First-principles data

crystal	symmetry	case	theory	remark	surface energy [J/m²]
ScZrN₂ (110) surface	P4/mmm	4.5 Å thick film	DFT (PBEsol)	-	1.60
CsLiPbSe₂ (110) surface	C2/m	8.6 Å thick film	r2SCAN meta-GGA	-	0.24
BaMg₂Ga₆ (100) surface	Immm	4.3 Å thick film	DFT (PBEsol)	-	0.73
Ru₄Rh (101̄0) surface	P3̄m1	9.3 Å thick film	MACE-MPA-0 (machine-learned potential)	-	2.72
ScTaN2	P63/mmc	(11-20) surface, 4.6 Å film	r2SCAN meta-GGA	-	2.95
Zr₄SnC₂Se (112̄0) surface	P6̄m2	8.5 Å thick film	PET-MAD-S 1.6 (machine-learned potential)	-	2.09
CoO	P63mc	(10-10) surface, 11.7 Å film	DFT (PBEsol)	not the ground state; doubtful	0.19
TiMoC (112̄0) surface	R3m	4.5 Å thick film	MS-PBEl	doubtful: it includes the strain energy of another functional's geometry	3.11
YCo2Si2	I4/mmm	(100) surface, 3.8 Å film	vdW-DF3-opt2	doubtful: it includes the strain energy of another functional's geometry	2.32
Mg₂PdAl (0001) surface	P6₃/mmc	12.9 Å thick film	PET-MAD-S 1.6 (machine-learned potential)	-	0.92
RbUAuSe₃ (110) surface	Cmcm	7.9 Å thick film	DFT-LDA	doubtful: it includes the strain energy of another functional's geometry	0.62
Nb₂VSi₂ (101) surface	P4/mbm	12.4 Å thick film	HSE06 hybrid DFT	doubtful: it includes the strain energy of another functional's geometry	2.71